{"compound": "Fe3NiB4", "space_group": "Imm2", "system": "-3% uniaxial strain along [001], other dimensions held", "method": "GGA-PBEsol", "average nearest-neighbor distance ⟨dNN⟩ [Å]": 1.908, "shortest Ni–X distance (X in the first shell) [Å]": 2.029, "maximum distance from Ni to its first-shell neighbors [Å]": 2.119}
{"compound": "TaMoS4", "space_group": "P-6m2", "system": "+3% biaxial strain in the (0001) plane, other dimensions held", "method": "PBE+D3(BJ)", "average nearest-neighbor distance ⟨dNN⟩ [Å]": 2.457, "shortest Mo–X distance (X in the first shell) [Å]": 2.441, "maximum distance from Mo to its first-shell neighbors [Å]": 2.441}
{"compound": "Pb2FeNbO6", "space_group": "P4/mmm", "system": "on the lattice of Ba2FeNbO6", "method": "GGA-PBEsol", "average nearest-neighbor distance ⟨dNN⟩ [Å]": 2.135, "⟨dNN⟩ (Pb site, 12-fold coordination) [Å]": 2.866}
{"compound": "ordered Hf0.75Ti0.25O2", "space_group": "Amm2", "system": "on the lattice of Hf3ZrO8", "method": "GGA-PBEsol", "average nearest-neighbor distance ⟨dNN⟩ [Å]": 2.008, "⟨dNN⟩ (Ti site, 4-fold coordination) [Å]": 1.971}
{"compound": "CeAuSn", "space_group": "P63mc", "system": "+2% uniaxial strain along [0001], other dimensions held", "method": "GGA-PBEsol", "average nearest-neighbor distance ⟨dNN⟩ [Å]": 2.898, "shortest Ce–X distance (X in the first shell) [Å]": 3.066, "maximum distance from Ce to its first-shell neighbors [Å]": 3.775}
{"compound": "GaAl4As5", "space_group": "R3m", "system": "+1% biaxial strain in the (11-20) plane, other dimensions held", "method": "GGA-PBEsol", "average nearest-neighbor distance ⟨dNN⟩ [Å]": 2.471, "shortest As–X distance (X in the first shell) [Å]": 2.470, "maximum distance from As to its first-shell neighbors [Å]": 2.482}
{"compound": "CdMnTe2", "space_group": "Cm", "system": "+0.75% shear strain between [100] and [010]", "method": "GGA-PBEsol", "average nearest-neighbor distance ⟨dNN⟩ [Å]": 2.704, "shortest Cd–X distance (X in the first shell) [Å]": 2.790, "maximum distance from Cd to its first-shell neighbors [Å]": 2.812}
{"compound": "Y2Ga2AlInN6", "space_group": "P1", "system": "+1.6% biaxial strain in the (001) plane, other dimensions held", "method": "GGA-PBE", "average nearest-neighbor distance ⟨dNN⟩ [Å]": 2.032, "shortest Ga–X distance (X in the first shell) [Å]": 1.951, "maximum distance from Ga to its first-shell neighbors [Å]": 2.081}
{"compound": "Sc4InN5", "space_group": "I4/m", "system": "-2.4% biaxial strain in the (100) plane, other dimensions held", "method": "GGA-PBE", "average nearest-neighbor distance ⟨dNN⟩ [Å]": 2.183, "shortest Sc–X distance (X in the first shell) [Å]": 2.160, "maximum distance from Sc to its first-shell neighbors [Å]": 2.300}
{"compound": "GeScGaTe4", "space_group": "R3m", "system": "on the lattice of GeScSbTe4", "method": "rev-vdW-DF2", "average nearest-neighbor distance ⟨dNN⟩ [Å]": 2.859, "⟨dNN⟩ (Ga site, 6-fold coordination) [Å]": 3.020}
{"compound": "RuCo", "space_group": "P3m1", "system": "+1.6% uniaxial strain along [0001], other dimensions held", "method": "GGA-PBEsol", "average nearest-neighbor distance ⟨dNN⟩ [Å]": 2.515, "shortest Co–X distance (X in the first shell) [Å]": 2.449, "maximum distance from Co to its first-shell neighbors [Å]": 2.616}
{"compound": "KAlSTe", "space_group": "Pmm2", "system": "on the lattice of KScSTe", "method": "r²SCAN", "average nearest-neighbor distance ⟨dNN⟩ [Å]": 2.681, "⟨dNN⟩ (Al site, 4-fold coordination) [Å]": 2.561}
{"compound": "PdRu3Ge2Si2", "space_group": "Pm", "system": "on the lattice of PdNi3Ge2Si2", "method": "GGA-PBE", "average nearest-neighbor distance ⟨dNN⟩ [Å]": 2.400, "⟨dNN⟩ (Ru site, 10-fold coordination) [Å]": 2.588}
{"compound": "lanthanum aluminium oxide", "space_group": "Imma", "system": "+2% uniaxial strain along [001], other dimensions held", "method": "GGA-PBEsol", "average nearest-neighbor distance ⟨dNN⟩ [Å]": 2.023, "shortest La–X distance (X in the first shell) [Å]": 2.466, "maximum distance from La to its first-shell neighbors [Å]": 3.004}
{"compound": "Li6CoSn2", "space_group": "P-62m", "system": "on the lattice of Li6CoBi2", "method": "GGA-PBEsol", "average nearest-neighbor distance ⟨dNN⟩ [Å]": 2.778, "⟨dNN⟩ (Sn site, 11-fold coordination) [Å]": 2.968}
{"compound": "BaAg2SnS4", "space_group": "I222", "system": "+1% biaxial strain in the (001) plane, other dimensions held", "method": "r²SCAN", "average nearest-neighbor distance ⟨dNN⟩ [Å]": 2.542, "shortest S–X distance (X in the first shell) [Å]": 2.412, "maximum distance from S to its first-shell neighbors [Å]": 2.466}
{"compound": "InGa3Al2N6", "space_group": "Cm", "system": "+2% uniaxial strain along [100], other dimensions held", "method": "GGA-PBEsol", "average nearest-neighbor distance ⟨dNN⟩ [Å]": 1.943, "shortest In–X distance (X in the first shell) [Å]": 2.097, "maximum distance from In to its first-shell neighbors [Å]": 2.150}
{"compound": "Li4Br3Cl", "space_group": "Pm-3m", "system": "+3.38% shear strain between [001] and [110]", "method": "GGA-PBE", "average nearest-neighbor distance ⟨dNN⟩ [Å]": 2.716, "shortest Li–X distance (X in the first shell) [Å]": 2.716, "maximum distance from Li to its first-shell neighbors [Å]": 2.716}
{"compound": "PtNi3SiGe3", "space_group": "Pm", "system": "-3% biaxial strain in the (001) plane, other dimensions held", "method": "GGA-PBEsol", "average nearest-neighbor distance ⟨dNN⟩ [Å]": 2.305, "shortest Si–X distance (X in the first shell) [Å]": 2.199, "maximum distance from Si to its first-shell neighbors [Å]": 2.395}
{"compound": "LiPtCd2", "space_group": "Fm-3m", "system": "on the lattice of LiPtIn2", "method": "GGA-PBEsol", "average nearest-neighbor distance ⟨dNN⟩ [Å]": 2.817, "⟨dNN⟩ (Cd site, 8-fold coordination) [Å]": 2.817}
{"compound": "ordered Nb0.25Ta0.75Si", "space_group": "Pmm2", "system": "on the lattice of ZrTa3Si4", "method": "DFT-LDA", "average nearest-neighbor distance ⟨dNN⟩ [Å]": 2.651, "⟨dNN⟩ (Nb site, 10-fold coordination) [Å]": 2.771}
{"compound": "In2GaScN4", "space_group": "I-4", "system": "on the lattice of In2GaAlN4", "method": "GGA-PBEsol", "average nearest-neighbor distance ⟨dNN⟩ [Å]": 1.974, "⟨dNN⟩ (Sc site, 4-fold coordination) [Å]": 2.032}
{"compound": "Hf2Ti2VN5", "space_group": "I4/mmm", "system": "+2% biaxial strain in the (001) plane, other dimensions held", "method": "GGA-PBEsol", "average nearest-neighbor distance ⟨dNN⟩ [Å]": 2.080, "shortest Ti–X distance (X in the first shell) [Å]": 1.983, "maximum distance from Ti to its first-shell neighbors [Å]": 2.269}
{"compound": "TiZrPTe2", "system": "nanosheet, +4.8% uniaxial strain in its plane, at right angles to a shortest lattice vector", "method": "GGA-PBEsol", "average nearest-neighbor distance ⟨dNN⟩ [Å]": 2.641, "vertical height h between the lowest and highest atoms [Å]": 6.370, "shortest Ti–X distance (X in the first shell) [Å]": 2.482, "maximum distance from Ti to its first-shell neighbors [Å]": 2.822, "in-plane lateral strain [%]": -1.271}
{"compound": "Al6P2As3Sb", "space_group": "Cm", "system": "on the lattice of Ga6P2As3Sb", "method": "GGA-PBEsol", "average nearest-neighbor distance ⟨dNN⟩ [Å]": 2.412, "⟨dNN⟩ (Al site, 4-fold coordination) [Å]": 2.453}
{"compound": "Sc2GaN3", "space_group": "Immm", "system": "on the lattice of Sc2AlN3", "method": "GGA-PBEsol", "average nearest-neighbor distance ⟨dNN⟩ [Å]": 2.142, "⟨dNN⟩ (Ga site, 6-fold coordination) [Å]": 2.154}
{"compound": "GaBO2S", "space_group": "Ima2", "system": "+3.6% shear strain between [010] and [001]", "method": "GGA-PBEsol", "average nearest-neighbor distance ⟨dNN⟩ [Å]": 1.668, "shortest B–X distance (X in the first shell) [Å]": 1.365, "maximum distance from B to its first-shell neighbors [Å]": 1.418}
{"compound": "ordered TiGa0.5Al0.5", "space_group": "Cmmm", "system": "+1.5% uniaxial strain along [010], other dimensions held", "method": "GGA-PBE", "average nearest-neighbor distance ⟨dNN⟩ [Å]": 2.815, "shortest Al–X distance (X in the first shell) [Å]": 2.815, "maximum distance from Al to its first-shell neighbors [Å]": 2.856}
{"compound": "RbKLa2S4", "space_group": "C2/m", "system": "on the lattice of RbKHo2S4", "method": "GGA-PBE", "average nearest-neighbor distance ⟨dNN⟩ [Å]": 2.923, "⟨dNN⟩ (La site, 6-fold coordination) [Å]": 2.845}
{"compound": "ordered NiGe0.5Si0.5", "space_group": "Pmc2_1", "system": "+3% uniaxial strain along [001], other dimensions held", "method": "GGA-PBE", "average nearest-neighbor distance ⟨dNN⟩ [Å]": 2.339, "shortest Si–X distance (X in the first shell) [Å]": 2.311, "maximum distance from Si to its first-shell neighbors [Å]": 2.831}
{"compound": "Fe4Ni3", "space_group": "Immm", "system": "-3.6% biaxial strain in the (001) plane, other dimensions held", "method": "GGA-PBEsol", "average nearest-neighbor distance ⟨dNN⟩ [Å]": 2.388, "shortest Ni–X distance (X in the first shell) [Å]": 2.388, "maximum distance from Ni to its first-shell neighbors [Å]": 2.549}
{"compound": "RbScF4", "space_group": "P4/mbm", "system": "on the lattice of RbAlF4", "method": "GGA-PBE", "average nearest-neighbor distance ⟨dNN⟩ [Å]": 2.120, "⟨dNN⟩ (Sc site, 6-fold coordination) [Å]": 1.966}